Relaxed structures from a DFT study of a Ga vacancy near the interface of Al2O3 on In0.5Ga0.5As(110)

They can include metastable forms and reference structures, such as a clean host or a free molecule. Learned potentials proposed many of the starting structures, and made any amorphous part.

A periodic cell (Al60As54Ga29H4In24O90, charge -3), relaxed in r2SCAN:
261
Lattice="11.849 0 0 0 12.4576 0 0.4713 -0.3127 30.4117" pbc="T T T"
As 7.378 8.247 0.14
As 1.627 4.071 0.153
As 1.627 8.186 0.182
As 1.612 12.364 0.328
As 7.832 4.134 0.401
Ga 3.077 6.129 0.488
Ga 9.104 1.89 0.588
Ga 8.924 6.44 0.606
Ga 8.952 10.036 0.658
Ga 2.733 10.245 0.833
As 7.742 12.276 0.773
Ga 2.723 2.028 0.861
H 8.529 12.288 2.066
In 0.214 4.083 2.369
In 0.267 8.181 2.43
In 6.068 8.165 2.437
In 6.115 4.118 2.467
As 10.428 6.162 2.535
In 0.159 12.309 2.516
As 10.47 1.986 2.619
As 4.44 2.072 2.603
As 4.43 6.12 2.571
As 4.407 10.208 2.617
As 10.426 10.199 2.61
In 5.841 12.358 2.682
As 7.643 4.045 4.601
As 1.668 4.064 4.59
Ga 9.018 6.13 4.622
As 1.72 8.165 4.616
As 7.605 8.18 4.579
Ga 8.973 10.251 4.637
As 1.705 12.341 4.647
Ga 3.045 1.998 4.694
Ga 8.985 1.957 4.658
Ga 3.11 6.099 4.657
Ga 3.058 10.252 4.713
As 7.579 12.341 4.669
As 10.321 1.945 6.748
In 6.031 4.02 6.701
In 11.926 4.026 6.697
As 4.42 6.087 6.731
As 10.326 6.106 6.715
In 6.02 8.167 6.7
In 11.93 8.181 6.678
As 10.325 10.263 6.691
In 11.938 12.337 6.732
As 4.399 1.963 6.759
As 4.425 10.253 6.757
In 6.009 12.348 6.794
As 1.63 4.015 8.808
As 7.591 4.006 8.797
Ga 3.012 6.089 8.786
Ga 8.949 6.094 8.815
As 1.655 8.173 8.763
As 7.586 8.173 8.792
Ga 3.037 10.248 8.836
Ga 8.951 10.262 8.773
As 1.658 12.324 8.822
Ga 3.014 1.949 8.854
Ga 8.96 1.929 8.874
As 7.575 12.328 8.873
As 4.366 6.079 10.829
In 11.876 8.178 10.845
As 10.292 10.26 10.809
As 4.339 1.911 10.933
In 5.946 3.977 10.867
In 11.886 3.988 10.936
As 10.292 6.078 10.887
In 5.971 8.16 10.901
As 4.389 10.249 10.89
In 11.914 12.317 10.936
As 10.275 1.918 10.986
In 5.998 12.335 11.023
Ga 2.959 6.108 12.88
As 1.591 8.174 12.911
As 7.595 8.19 12.94
Ga 8.938 10.35 12.899
As 1.658 3.982 12.994
As 7.519 3.98 12.953
Ga 8.859 6.064 12.96
Ga 3.033 10.21 12.999
As 1.625 12.278 13.032
Ga 8.802 1.838 13.085
Ga 3.024 1.885 13.103
As 7.412 12.283 13.193
In 5.731 3.96 14.888
As 10.325 6.045 14.948
As 4.333 6.173 14.894
In 11.653 8.32 14.865
In 5.971 8.247 15.018
As 4.426 10.344 15.028
In 11.717 12.134 15.039
As 4.448 1.748 15.146
In 11.947 3.976 15.124
As 9.955 10.248 15.06
As 10.307 1.906 15.189
In 6.431 12.212 16.022
Ga 2.581 6.357 16.629
Ga 2.719 9.923 16.739
Ga 2.841 1.998 17.009
As 7.399 4.202 16.964
Ga 9.042 6.029 17.039
As 1.686 12.255 16.96
As 1.049 8.175 17.085
As 7.422 7.905 17.231
As 1.545 4.225 17.29
Ga 9.84 1.868 17.641
H 6.44 5.043 17.748
O 10.402 10.178 18.149
H 3.461 9.453 18.179
O 3.592 6.62 18.25
As 7.675 2.425 18.548
O 11.158 2.913 18.505
Al 9.054 9.239 18.477
O 10.025 5.626 18.82
O 3.387 1.529 18.912
O 10.498 0.57 18.995
O 5.101 4.033 19.219
Al 11.446 4.572 19.183
Al 10.982 11.353 19.219
Al 2.127 0.151 19.307
Al 3.969 5.35 19.403
Al 3.86 7.998 19.362
O 5.819 11.939 19.499
O 5.21 9.149 19.596
O 7.853 10.163 19.564
O 8.789 7.932 19.699
Al 6.962 8.573 19.656
O 0.79 11.189 19.739
Al 11.23 1.907 20.018
Al 4.051 2.738 20.037
O 2.893 4.177 20.243
Al 9.032 6.292 20.161
O 1.103 1.356 20.294
O 2.292 8.372 20.315
Al 4.864 10.768 20.271
O 3.167 11.298 20.257
Al 6.513 3.986 20.373
O 7.406 5.578 20.44
O 0.751 5.674 20.416
O 4.617 6.67 20.403
Al 1.883 10.112 20.531
Al 6.299 0.705 20.553
O 10.937 3.658 20.757
O 10.205 10.915 20.838
O 5.827 2.379 20.928
Al 0.886 7.366 20.948
Al 8.462 11.121 20.873
O 8.016 0.419 21.034
O 11.287 8.316 21.08
O 6.81 8.035 21.391
Al 1.772 4.648 21.511
Al 6.013 6.413 21.5
O 3.509 2.081 21.647
O 10.631 1.245 21.664
Al 1.847 1.785 21.801
O 9.826 6.029 21.79
O 5.628 4.659 21.875
O 5.327 0.298 21.98
Al 11.17 9.918 21.977
O 5.069 10.223 22.043
Al 8.935 1.45 22.123
Al 10.15 4.303 22.188
O 1.209 9.997 22.164
O 7.86 10.485 22.427
O 1.184 3.242 22.498
O 8.698 3.197 22.548
Al 6.511 9.304 22.542
Al 4.972 1.964 22.74
O 2.771 5.456 22.709
O 0.709 6.982 22.767
Al 10.739 7.314 22.782
O 1.402 0.521 22.963
Al 11.444 0.455 23.023
O 5.254 6.718 23.096
Al 4.808 11.612 23.19
Al 4.511 5.077 23.277
O 10.457 8.965 23.32
O 11.065 11.293 23.339
O 8.94 0.499 23.64
O 11.106 4.378 23.661
Al 1.988 9.685 23.702
O 6.514 1.968 23.814
O 4.376 3.427 23.902
Al 2.086 6.614 23.915
O 2.943 8.222 23.863
Al 7.585 3.354 24.048
Al 7.992 11.444 23.959
O 4.169 0.767 24.067
O 3.249 10.916 24.097
Al 0.472 3.028 24.225
O 6.19 8.815 24.187
O 6.285 11.693 24.189
O 11.191 1.604 24.334
Al 2.424 0.595 24.422
Al 4.6 7.706 24.376
O 10.21 6.75 24.477
Al 10.775 10.128 24.644
O 6.854 4.764 24.656
O 2.109 2.271 24.901
O 3.737 6.062 24.899
O 0.762 9.765 24.948
O 8.914 10.391 25.008
Al 9.522 1.345 25.149
Al 11.296 5.41 25.131
Al 6.028 0.747 25.16
O 8.821 2.979 25.293
Al 3.76 2.831 25.424
O 1.008 6.412 25.381
O 12.141 3.899 25.77
O 7.735 0.527 25.902
Al 6.611 8.555 25.888
Al 3.357 11.024 25.922
O 2.142 -0.149 25.999
O 7.59 7.051 25.991
Al 9.355 7.081 25.999
O 4.883 8.216 26.121
O 5.036 1.832 26.269
Al 6.892 5.373 26.272
O 4.939 11.451 26.322
O 10.827 10.362 26.443
O 3.075 4.018 26.648
Al 3.872 5.643 26.625
O 10.274 5.71 26.659
O 10.112 1.464 26.81
O 2.576 9.734 26.839
Al 0.721 9.968 26.781
Al 9.013 10.133 26.794
O 7.176 9.843 26.951
Al 9.015 3.09 27.088
Al 1.391 3.7 27.129
O 5.452 5.523 27.138
Al 1.252 6.828 27.113
O 9.496 8.382 27.201
O 7.796 4.369 27.448
O 2.967 6.984 27.427
Al 3.804 8.59 27.51
O 12.21 8.284 27.566
Al 1.819 0.386 27.732
Al 7.93 0.388 27.661
O 0.98 2.024 27.736
Al 5.779 10.76 27.698
O 0.808 5.27 27.908
O 0.581 11.517 27.936
Al 4.984 1.267 28.021
O 9.088 11.526 27.957
Al 11.121 1.9 28.169
O 8.069 2.036 28.211
O 10.43 3.546 28.246
Al 10.906 5.239 28.246
O 6.304 -0.074 28.266
O 3.413 0.639 28.28
Al 10.693 8.259 28.548
O 4.79 9.589 28.514
Al 10.769 11.508 28.694
Al 6.99 3.372 28.793
O 5.464 2.639 28.944
O 10.537 6.609 29.284
O 10.736 0.744 29.432
O 10.597 9.83 29.414
H 4.614 5.822 29.751

A periodic cell (Al60As54Ga29H4In24O90, charge +3), relaxed in HSE06:
261
Lattice="11.849 0 0 0 12.4576 0 0.4713 -0.3127 30.4117" pbc="T T T"
As 1.588 4.042 0.163
As 1.567 8.139 0.212
As 7.34 8.219 0.175
As 1.545 12.327 0.347
As 7.813 4.085 0.417
Ga 3.039 6.101 0.497
Ga 9.071 1.868 0.635
Ga 8.88 6.415 0.661
Ga 8.914 10.005 0.725
As 7.725 12.246 0.829
Ga 2.649 1.988 0.912
Ga 2.668 10.205 0.862
H 8.526 12.259 2.118
In 0.165 4.048 2.368
In 6.075 4.067 2.464
In 0.224 8.135 2.455
In 6.025 8.124 2.451
In 0.108 12.264 2.533
As 4.409 2.023 2.623
As 4.407 6.072 2.579
As 10.395 6.119 2.578
As 4.372 10.161 2.631
As 10.448 1.947 2.655
As 10.4 10.153 2.669
In 5.797 12.308 2.683
As 1.648 4.011 4.583
As 7.604 3.993 4.611
Ga 8.975 6.075 4.632
As 1.701 8.112 4.628
As 7.574 8.129 4.593
As 1.683 12.291 4.648
Ga 3.018 1.946 4.693
Ga 8.943 1.909 4.657
Ga 3.085 6.045 4.653
Ga 3.027 10.203 4.708
Ga 8.933 10.2 4.668
As 7.547 12.289 4.675
As 10.315 1.886 6.747
In 6.009 3.965 6.692
In 11.906 3.966 6.655
As 4.411 6.03 6.742
As 10.319 6.041 6.723
In 5.995 8.11 6.676
In 11.906 8.118 6.652
As 10.319 10.202 6.731
In 11.914 12.277 6.694
As 4.397 1.902 6.766
As 4.416 10.196 6.759
In 5.99 12.285 6.77
Ga 2.999 1.885 8.805
Ga 8.96 1.881 8.828
As 1.624 3.948 8.781
As 7.59 3.941 8.807
Ga 2.998 6.022 8.759
Ga 8.945 6.024 8.779
As 1.641 8.107 8.754
As 7.595 8.104 8.773
Ga 3.01 10.182 8.782
Ga 8.955 10.181 8.787
As 1.644 12.26 8.8
As 7.598 12.263 8.854
As 4.404 5.992 10.811
In 5.977 8.069 10.809
In 11.89 8.078 10.807
As 4.407 10.153 10.85
As 4.368 1.852 10.908
In 5.974 3.911 10.854
In 11.9 3.935 10.866
As 10.3 6.002 10.88
As 10.307 10.176 10.889
In 11.914 12.249 10.872
In 5.969 12.251 10.886
As 10.3 1.856 10.969
As 1.679 3.947 12.947
Ga 3.109 5.985 12.875
Ga 8.92 5.978 12.923
As 1.674 8.022 12.863
As 7.547 8.049 12.927
Ga 3.031 10.087 12.871
Ga 8.836 10.143 12.866
As 1.7 12.186 12.948
Ga 3.006 1.875 12.968
Ga 8.894 1.896 13.021
As 7.518 3.938 13.011
As 7.525 12.258 13.071
In 11.865 7.962 14.846
In 5.59 12.228 14.804
As 10.275 10.031 14.878
In 11.877 12.126 14.93
As 10.301 5.9 14.98
As 4.411 6.024 15.009
As 4.32 10.013 15.025
As 10.447 1.807 15.059
In 12.031 3.94 15.069
In 6.059 8.051 15.051
As 4.324 1.982 15.166
In 6.04 3.938 15.168
Ga 2.633 6.367 16.685
Ga 2.656 9.96 16.841
As 8.882 10.147 16.878
As 1.618 12.261 16.994
Ga 2.746 2.029 17.079
As 7.967 3.656 17.12
Ga 9.11 5.885 17.133
As 1.049 8.151 17.138
As 7.658 7.982 17.232
As 1.51 4.241 17.307
Ga 9.972 2.02 17.432
H 3.472 9.6 18.233
O 10.254 10.119 18.242
O 3.622 6.739 18.265
H 7.247 3.678 18.445
O 11.029 2.998 18.574
O 10.394 0.678 18.896
O 3.356 1.577 18.903
O 10.032 5.634 18.915
O 5.055 4.221 19.103
Al 11.016 11.529 19.088
Al 11.5 4.639 19.232
Al 2.124 0.22 19.341
Al 3.907 5.468 19.428
Al 3.901 8.08 19.401
O 5.303 9.185 19.521
O 5.963 11.931 19.522
Al 7.079 8.655 19.731
O 0.767 11.26 19.72
Al 9.785 9.25 19.775
O 8.794 7.829 19.855
O 8.067 10.112 19.865
Al 4.088 2.823 19.952
Al 11.168 1.973 20.086
O 2.857 4.243 20.192
Al 4.911 10.796 20.219
O 3.19 11.354 20.192
O 1.085 1.407 20.32
Al 9.031 6.191 20.292
O 2.303 8.454 20.276
O 5.979 2.419 20.354
Al 6.295 4.147 20.392
O 0.761 5.802 20.388
O 4.594 6.757 20.443
O 7.393 5.533 20.514
Al 1.898 10.178 20.488
Al 6.3 0.737 20.589
O 11.326 8.668 20.644
O 10.208 10.896 20.74
O 11.083 3.74 20.802
Al 0.832 7.507 20.882
O 8.009 0.553 21.076
Al 8.444 11.296 21.071
Al 1.759 4.721 21.485
O 6.781 8.106 21.46
O 3.637 2.252 21.631
Al 5.941 6.502 21.587
O 10.485 1.293 21.656
Al 1.957 1.871 21.789
O 5.442 4.681 21.841
O 5.264 0.438 21.95
O 9.913 6.09 21.865
Al 11.277 10.06 21.994
O 5.088 10.306 21.982
O 1.247 10.042 22.124
Al 8.692 1.597 22.337
Al 10.337 4.366 22.262
O 1.256 3.301 22.478
O 8.905 3.38 22.609
Al 6.544 9.435 22.624
O 7.864 10.66 22.59
O 2.696 5.518 22.729
O 0.642 7.196 22.69
O 1.455 0.577 22.904
Al 11.463 0.556 22.938
Al 5.008 2.024 22.885
Al 10.709 7.27 23.037
Al 4.754 11.677 23.111
O 6.814 2.171 23.201
O 5.229 6.692 23.172
O 10.473 8.999 23.17
O 11.072 11.37 23.276
Al 4.423 5.093 23.353
O 11.312 4.564 23.693
Al 1.972 9.718 23.698
O 9 0.604 23.814
Al 2.031 6.687 23.932
O 2.928 8.261 23.857
O 4.476 3.434 24.024
Al 7.677 3.486 24.006
O 4.196 0.789 24.109
O 3.204 10.981 24.076
O 11.348 1.743 24.236
Al 0.642 3.149 24.238
O 6.138 8.824 24.21
O 6.149 11.671 24.159
Al 7.907 11.648 24.284
Al 2.413 0.613 24.427
Al 4.567 7.725 24.415
O 10.189 6.807 24.637
Al 10.707 10.166 24.603
O 6.883 4.813 24.667
O 2.175 2.308 24.869
O 3.656 6.069 24.912
O 0.713 9.801 24.896
O 8.875 10.372 25.02
Al 9.815 1.572 25.088
O 8.844 3.023 25.3
Al 11.317 5.426 25.276
O 0.972 6.479 25.403
Al 5.678 0.289 25.517
Al 3.779 2.83 25.534
O 12.176 3.901 25.826
O 7.455 0.23 25.917
Al 6.572 8.546 25.921
Al 3.243 10.995 25.925
O 2.114 -0.119 26.005
O 7.558 7.055 26.055
O 4.839 8.215 26.146
Al 9.309 7.076 26.165
Al 6.867 5.369 26.304
O 4.958 1.728 26.358
O 10.782 10.308 26.392
O 4.85 11.371 26.363
Al 3.816 5.643 26.649
O 3.046 4.007 26.708
O 10.245 5.688 26.743
O 10.116 1.473 26.781
O 2.503 9.699 26.817
Al 0.642 9.946 26.779
Al 8.996 10.111 26.824
O 7.124 9.838 26.98
Al 8.971 3.082 27.114
O 5.401 5.489 27.107
Al 1.372 3.697 27.247
Al 1.209 6.845 27.177
O 9.449 8.389 27.319
O 7.75 4.347 27.474
O 2.924 6.975 27.453
Al 3.741 8.571 27.531
O 12.154 8.29 27.599
Al 7.847 0.312 27.653
Al 1.764 0.356 27.785
O 0.947 2.001 27.767
Al 5.733 10.695 27.79
O 0.766 5.282 27.947
O 0.507 11.498 27.92
O 9.073 11.518 27.956
O 7.991 1.979 28.128
Al 4.917 1.247 28.161
Al 11.087 1.884 28.196
O 6.219 -0.122 28.311
O 3.364 0.566 28.327
O 10.388 3.522 28.269
Al 10.872 5.218 28.338
Al 10.672 8.259 28.647
O 4.702 9.559 28.551
Al 6.964 3.328 28.819
Al 10.728 11.505 28.768
O 5.431 2.626 29.015
O 10.514 6.598 29.352
O 10.683 0.742 29.453
O 10.57 9.839 29.481
H 4.578 5.801 29.755

A periodic cell (Al60As54Ga29H4In24O90, charge +3), relaxed in HSE06:
261
Lattice="11.849 0 0 0 12.4576 0 0.4713 -0.3127 30.4117" pbc="T T T"
As 1.595 4.058 0.163
As 1.579 8.155 0.21
As 7.337 8.224 0.172
As 1.567 12.345 0.337
As 7.816 4.092 0.411
Ga 3.045 6.114 0.495
Ga 9.071 1.87 0.628
Ga 8.881 6.425 0.657
Ga 8.914 10.009 0.713
As 7.73 12.249 0.832
Ga 2.674 2.006 0.891
Ga 2.676 10.221 0.863
H 8.536 12.261 2.118
In 0.17 4.052 2.362
In 0.229 8.143 2.447
In 6.027 8.128 2.447
In 6.084 4.075 2.455
In 0.113 12.273 2.51
As 4.419 2.032 2.62
As 4.412 6.077 2.579
As 10.401 6.125 2.573
As 4.378 10.168 2.633
As 10.451 1.953 2.651
As 10.404 10.16 2.659
In 5.802 12.315 2.673
Ga 8.946 1.912 4.648
As 1.651 4.013 4.579
As 7.609 3.997 4.607
Ga 3.087 6.047 4.647
Ga 8.98 6.079 4.625
As 1.704 8.114 4.625
As 7.58 8.132 4.588
As 1.687 12.294 4.631
Ga 3.021 1.949 4.681
Ga 3.028 10.205 4.702
Ga 8.937 10.205 4.655
As 7.548 12.293 4.671
In 11.907 3.965 6.646
In 11.907 8.118 6.644
As 10.316 1.886 6.742
In 6.01 3.966 6.683
As 4.411 6.031 6.739
As 10.323 6.041 6.721
In 5.996 8.109 6.666
As 10.322 10.202 6.722
In 11.915 12.278 6.669
As 4.398 1.903 6.761
As 4.417 10.194 6.756
In 5.99 12.285 6.763
Ga 2.999 1.886 8.795
Ga 8.959 1.88 8.817
As 1.622 3.947 8.778
As 7.59 3.939 8.802
Ga 2.997 6.02 8.753
Ga 8.946 6.021 8.773
As 1.637 8.103 8.754
As 7.598 8.1 8.764
Ga 3.009 10.176 8.774
Ga 8.955 10.178 8.773
As 1.647 12.258 8.775
As 7.598 12.26 8.85
In 5.978 3.91 10.848
As 4.408 5.989 10.804
In 5.983 8.063 10.799
In 11.881 8.067 10.802
As 4.414 10.145 10.841
In 11.9 12.246 10.825
As 4.374 1.851 10.902
In 11.893 3.935 10.858
As 10.283 5.994 10.889
As 10.3 10.17 10.879
In 5.97 12.246 10.881
As 10.292 1.854 10.964
As 1.682 3.949 12.935
Ga 3.117 5.98 12.868
Ga 8.898 5.966 12.935
As 1.671 8.008 12.857
As 7.534 8.046 12.933
Ga 3.039 10.061 12.858
Ga 8.832 10.133 12.857
As 1.731 12.178 12.872
Ga 3.006 1.878 12.952
Ga 8.884 1.895 13.016
As 7.489 3.922 13.031
As 7.517 12.251 13.076
In 11.863 7.952 14.84
In 11.867 12.141 14.781
In 5.582 12.201 14.811
As 10.284 10.03 14.856
As 10.457 1.82 15.036
As 10.292 5.894 14.982
As 4.422 6.012 15.006
As 4.288 9.997 15.036
In 12.041 3.952 15.056
In 6.062 8.049 15.072
As 4.261 1.927 15.198
In 6.003 3.891 15.195
Ga 2.66 6.348 16.686
Ga 2.619 9.89 16.854
As 8.909 10.165 16.876
As 1.504 12.196 16.985
Ga 2.693 2.073 17.13
As 7.972 3.64 17.128
Ga 9.105 5.882 17.14
As 1.027 8.086 17.149
As 7.68 7.989 17.238
As 1.485 4.257 17.319
Ga 9.993 2.03 17.412
H 3.464 9.611 18.228
O 10.327 10.167 18.184
O 3.642 6.733 18.267
H 7.296 3.627 18.478
Al 11.386 11.616 18.515
O 11.064 3.006 18.561
O 10.488 0.654 18.794
O 3.386 1.565 18.894
O 10 5.647 18.925
O 5.077 4.2 19.117
Al 11.43 4.632 19.296
Al 2.193 0.203 19.373
Al 3.932 5.459 19.43
Al 3.92 8.069 19.42
O 5.309 9.194 19.512
O 5.931 11.978 19.554
Al 7.12 8.7 19.72
O 0.781 11.264 19.706
Al 9.861 9.366 19.775
O 8.053 10.186 19.764
O 8.857 7.918 19.873
Al 11.216 1.918 20.027
Al 4.107 2.818 19.973
O 2.87 4.245 20.192
Al 4.919 10.797 20.231
O 3.193 11.329 20.199
O 1.134 1.418 20.286
Al 9.022 6.263 20.294
O 2.317 8.432 20.278
O 6.012 2.435 20.438
Al 6.319 4.162 20.413
O 0.718 5.751 20.397
O 4.613 6.746 20.445
O 7.39 5.576 20.5
Al 1.874 10.155 20.499
Al 6.317 0.744 20.649
O 11.392 8.665 20.621
O 10.928 3.679 20.815
Al 0.836 7.477 20.882
O 10.152 10.79 20.889
O 8.043 0.547 21.092
Al 8.459 11.26 21.062
O 6.792 8.125 21.44
Al 1.766 4.719 21.489
O 10.624 1.206 21.62
O 3.611 2.247 21.626
Al 5.964 6.515 21.589
Al 1.934 1.883 21.794
O 5.471 4.686 21.863
O 9.854 6.062 21.883
O 5.273 0.474 22.001
Al 11.276 10.025 22.024
O 5.079 10.319 21.986
O 1.257 10.042 22.144
Al 8.971 1.485 22.242
Al 10.186 4.316 22.284
O 1.215 3.312 22.472
O 8.747 3.223 22.612
Al 6.528 9.437 22.617
O 7.841 10.641 22.574
O 2.697 5.549 22.701
O 0.621 7.143 22.68
O 1.473 0.579 22.907
Al 11.523 0.487 22.977
Al 4.89 2.022 22.963
Al 10.693 7.234 23.044
Al 4.75 11.678 23.145
O 5.233 6.712 23.164
O 10.496 8.956 23.203
Al 4.406 5.128 23.343
O 11.116 11.331 23.34
O 11.188 4.494 23.704
Al 1.985 9.729 23.726
O 9.017 0.566 23.758
O 6.482 1.986 23.843
O 2.918 8.257 23.838
Al 2.018 6.692 23.926
O 4.331 3.487 23.998
O 4.113 0.79 24.105
Al 7.579 3.323 24.131
O 3.229 10.96 24.099
O 11.311 1.698 24.241
Al 0.572 3.132 24.245
O 6.133 8.831 24.201
Al 7.919 11.609 24.247
O 6.171 11.689 24.152
Al 4.558 7.744 24.405
Al 2.374 0.642 24.461
O 10.162 6.778 24.641
Al 10.729 10.124 24.63
O 6.903 4.777 24.66
O 2.118 2.328 24.895
O 3.644 6.093 24.901
O 0.72 9.756 24.919
O 8.897 10.355 25.011
Al 9.77 1.485 25.123
Al 5.823 0.576 25.316
O 8.86 2.977 25.326
Al 11.273 5.407 25.275
O 0.946 6.46 25.386
Al 3.73 2.889 25.544
O 12.134 3.9 25.829
O 7.569 0.288 25.886
Al 6.572 8.556 25.911
Al 3.32 11.075 25.941
O 2.09 -0.116 26.012
O 7.544 7.055 26.049
O 4.84 8.224 26.134
Al 9.292 7.072 26.17
O 4.958 1.831 26.331
Al 6.863 5.36 26.287
O 4.916 11.544 26.312
O 10.798 10.323 26.413
Al 3.809 5.681 26.642
O 3.01 4.059 26.711
O 10.146 1.451 26.806
O 10.223 5.685 26.756
O 2.538 9.763 26.807
Al 0.673 9.974 26.782
Al 9.002 10.12 26.818
O 7.137 9.861 26.942
Al 8.995 3.091 27.128
O 5.393 5.488 27.084
Al 1.347 3.715 27.242
Al 1.204 6.857 27.154
O 9.454 8.392 27.312
O 2.918 7.018 27.435
O 7.752 4.347 27.465
Al 3.749 8.618 27.509
Al 7.88 0.331 27.641
O 12.172 8.308 27.597
Al 5.75 10.777 27.702
Al 1.772 0.369 27.792
O 0.957 2.018 27.784
O 0.759 5.303 27.942
O 0.518 11.512 27.94
O 9.081 11.517 27.963
Al 4.937 1.252 28.099
O 8.024 1.991 28.144
Al 11.101 1.885 28.216
O 6.263 -0.083 28.304
O 3.38 0.58 28.305
O 10.407 3.528 28.282
Al 10.871 5.232 28.345
O 4.729 9.633 28.482
Al 10.685 8.273 28.634
Al 6.965 3.326 28.808
Al 10.733 11.508 28.763
O 5.437 2.619 28.997
O 10.518 6.616 29.355
O 10.69 0.743 29.473
O 10.575 9.842 29.485
H 4.586 5.815 29.755
